pristine W(110), ordered monolayer of the carboxylic acid C12H25NO2 (R-COOH → RCOO* + ½ H2, R = 11-aminoundecyl), 3.54 molecules per nm², 1 per cell by r2SCAN+rVV10 on rev-vdW-DF2 geometries (remark: this kind of calculation missed its lab check; such changes were mostly too negative; a carboxylate has bent over, and binds through its carbon too) => Φ_coated − Φ_uncoated -2.15 eV
pristine Ti(0001), ordered monolayer of the thiol C6H6S (R-SH → RS* + ½ H2, R = phenyl), 3.37 molecules per nm², 1 per cell by rev-vdW-DF2 (remark: this kind of calculation missed its lab check; r2SCAN+rVV10's magnetism here may be an artefact; such changes were mostly too negative; a ring has leant over, and binds through its carbons; without spin, though the layer may be magnetic) => Φ_coated − Φ_uncoated -1.02 eV
bare NiAl(110), ordered monolayer of the phosphonic acid C10H6F17O3P (R-PO(OH)2 → RPO3H* + ½ H2, R = 1H,1H,2H,2H-perfluorodecyl), 2.89 molecules per nm², 1 per cell by BEEF-vdW on rev-vdW-DF2 geometries (remark: this kind of calculation missed its lab check; such changes were mostly too negative) => Φ_coated − Φ_uncoated -0.01 eV
β-Si₃N₄(0001) with surface densities of 6.0 nm⁻² for OH and 6.0 nm⁻² for NH, ordered monolayer of the silanetriol C6H3F5O3Si (O-H* + R-Si(OH)3 → O-Si(OH)2R* + H2O, R = pentafluorophenyl), 4 molecules per nm², 2 per cell by BEEF-vdW on rev-vdW-DF2 geometries (remark: this kind of calculation missed its lab check; such changes were mostly too negative; the silanes aren't cross-linked) => ΔWF upon coating (vacuum-level offset, band bending not included) -0.40 eV